{"compound": "gaseous Hf(GeH3)(NMe2)3", "system": "name: tris(dimethylamido)(germyl)hafnium", "method": "ωB97M-V//ωB97X-D3(BJ)", "remark": "not checked against measurements; the ion is at best metastable", "anion vertical detachment energy [eV]": 0.52}
{"compound": "HfZrO4", "space_group": "Pc", "system": "F on O's site next to Sr on Hf's site, polar orthorhombic phase, Hf and Zr in alternate (001) planes, charge 0, spin 1/2, on the O site with 2 Hf and 1 Zr at a mean 2.11 Å, about C1 symmetry, nucleus: Hf with 7 O at 2.09 to 2.19 Å, 2.12 Å from the atom with the most spin", "method": "DD-PBE0 on HSE06 geometries", "remark": "this charge is never the stable one; the defect's images may have set the spin's place; the isotropic part lacks core polarization", "A_iso(¹⁷⁷Hf) [MHz]": -14.2, "¹⁷⁷Hf anisotropic hyperfine parameter b (A∥ = a + 2b) [MHz]": -0.43}
{"compound": "hexagonal tungsten carbide (WC)", "space_group": "P-6m2", "system": "Rh impurity, rich limits from the elemental reference phases or the onset of spontaneous vacancy formation, neglecting secondary compound phases", "method": "RPBE on r2SCAN geometries", "remark": "the same calculation in r2SCAN missed its lab check", "activation energy for W-vacancy-mediated diffusion at equilibrium under W-rich conditions, referenced to the most stable site [eV]": 9.28, "activation energy for W-vacancy-mediated diffusion at equilibrium under C-rich conditions, referenced to the most stable site [eV]": 8.87}
{"compound": "hexagonal Ta5N6", "space_group": "P63/mcm", "system": "Zn(i) migration", "method": "PBEsol on r2SCAN geometries", "remark": "not checked against measurements; a lower path may be missing; may be a little too low, as the path may rely on the cell's periodic images", "Em in the (001) plane [eV]": 4.12, "upper-bound activation energy for migration in three dimensions [eV]": 8.26, "highest saddle-point energy along the Zn diffusion path relative to bulk Zn [eV]": 6.51}
{"compound": "H interstitial in amorphous In-Si-O (In:Si = 14:1)", "system": "model 2 (152 atoms/cell), Fermi level at EC, reservoir ½H2", "method": "HSE06", "remark": "a learned potential made the glass; not checked against measurements", "formation energy at the most stable site in charge state +1 [eV]": -1.48, "minimum formation energy across sites in the -1 charge state, excluding non-hydride configurations at -1 [eV]": 1.20}
{"compound": "bixbyite In2O3", "space_group": "Ia-3", "system": "Be on In's site, C2-symmetric In site, charge -1, Be relaxed off the site", "method": "r2SCAN + T-matrix", "remark": "not checked against measurements; the defect's scattering is probably a little low; a charged defect's resonance can depend on the cell's size", "lowest phonon scattering resonance frequency (sharp or broad) from phase-shift analysis [THz]": 4.0}
{"compound": "HfO2/GaN(0001) interface with a nearby oxygen vacancy", "system": "3.0 Å inside the a-HfO2 layer, measured from interface 1 with the Ga-face (0001) of GaN, site bonded to 3 Hf atoms", "method": "HISS", "remark": "one site in one model; one charge is only metastable; the glass itself may hold the carrier; the defect moves or rebonds away from this site; a lower structure may be missing; the same calculation in HSE06 missed its lab check", "E(+2/0) − EV, with EV of GaN [eV]": 4.35}
{"compound": "reaction Ru(dmbd)(CO)3* → Ru(dmbd)(CO)2* + CO* on Al-terminated RuAl(100) precovered with 1.2 dmbd per nm²", "system": "1.61 nm² cell, dmbd: 2,3-dimethylbutadiene", "method": "optB88-vdW//rev-vdW-DF2", "remark": "the same calculation in rev-vdW-DF2 missed its lab check on clean surfaces' barriers; the barrier may be far too high, as the path may not begin at the reactant's lowest pose; the saddle has no imaginary mode on a rigid slab; any barrier to entering the layer is left out", "energy of the activated complex relative to the reactant in the gas phase [eV]": -0.59}
{"compound": "silicon (100) surface (2×1) whose dimers each carry one hydrogen atom and one NH2 group, with all the groups on the same side of the row", "system": "Ta atom (bonded to 5 Cl, and to N of the surface) of intact adsorbed TaCl5, coverage = 0.85/nm2", "method": "PBEsol ΔSCF on r2SCAN+rVV10 geometries", "remark": "its lab check passed, but had no case like this; its calibration, in a metal, may not carry over; less sure, as electrons probably drifted into a level that the hole pulls down; less sure for a transition metal in a compound", "Ta 4f7/2 core ionization energy (relative to the vacuum level of the surface with no adsorbate, calibrated using one experimental peak) [eV]": 29.94}
{"compound": "the reaction CH3CCH* → CH3CC* + H* on Hf/N-terminated HfN(100)", "method": "optB88-vdW//rev-vdW-DF2", "remark": "not checked against measurements", "reaction energy for separately adsorbed reactants and products [eV]": -0.03}
{"compound": "In-Zn-O in the amorphous phase (In:Zn at. ratio 5:1)", "system": "O atom (bonded to 4 In; to 3 In without the defect; 2.77 Å from the defect) at an O vacancy holding one H (charge +1; as H on metal; the missing O was bonded to 3 In; nearest metals In at 2.0 Å, In at 2.0 Å, In at 2.2 Å, Zn at 3.3 Å and In at 3.6 Å)", "method": "HSE06 on r2SCAN geometries", "remark": "such values missed their lab check; a learned potential made the glass; the sign means little, as η is near 1", "¹⁷O C_Q [MHz]": -2.52}
{"compound": "gas-phase reaction Hf(CH3O)3Cp + SiH3NHSiH3 → Hf(N(SiH3)2)(CH3O)3 + CpH", "system": "second reactant: a molecular model of an imide bridge; surface modeled: silicon nitride", "method": "transition-state theory with Eckart tunneling on ωB97M-V//ωB97X-D3(BJ)", "remark": "not checked against measurements", "log10 P_rxn (per collision, T = 100 °C, high-pressure limit)": -20.4, "log10 P_rxn (per collision, T = 200 °C, high-pressure limit)": -17.5, "log10 P_rxn (per collision, T = 300 °C, high-pressure limit)": -15.6, "log10 P_rxn (per collision, T = 400 °C, high-pressure limit)": -14.2}
{"compound": "tetragonal tungsten disilicide (WSi2)", "space_group": "I4/mmm", "system": "vacancy-assisted Ge migration, substituting for Si, as a complex with a vacant Si site", "method": "PBEsol on r2SCAN geometries", "remark": "the same calculation in r2SCAN missed its lab check; may not be converged with the cell's size", "extrinsic diffusion activation energy (fixed vacancy concentration) [eV]": 0.62}
{"compound": "(110)-cut slab of alpha-PbO2-type GeO2 (Pbcn) with 4 cationic layers and vacuum on both sides", "system": "reference cell for hkl: 4.3 × 5.3 × 4.8 Å, adsorbate loading per face: 3 H2O per 33 Å²", "method": "LDA on r2SCAN+rVV10 geometries", "remark": "not checked against measurements", "energy above the bulk rutile polymorph (P42/mnm) plus free H2O at 0 K [meV per cation]": -193.7, "relative energy of the corresponding bulk phase (bulk rutile, P42/mnm, taken as zero) [meV per cation]": 91.3}
{"compound": "Ga-Zn-O in the amorphous phase (Ga:Zn at. ratio 1:2)", "system": "O atom (bonded to 1 Ga and 3 Zn at 1.89 to 2.04 Å), undefected host, quenched structure no. 6", "method": "r2SCAN with semicore states", "remark": "such values missed their lab check; a learned potential made the glass", "¹⁷O C_Q [MHz]": -2.85}
{"compound": "inward F diffusion at stepped Rh(211)", "system": "weakest-bound atom of a 5.6 atoms/nm² F adlayer (4 per supercell), from its preferred adsorption site to its preferred subsurface site in the top 2.15 Å, others still adsorbed", "method": "rev-vdW-DF2 + harmonic transition-state theory", "remark": "not checked against measurements; the saddle leads to a state with a displaced host atom", "log10 of the rate coefficient in 1/s at 200 °C": -34.3, "log10 of the rate coefficient in 1/s at 300 °C": -26.1, "log10 of the rate coefficient in 1/s at 400 °C": -20.4}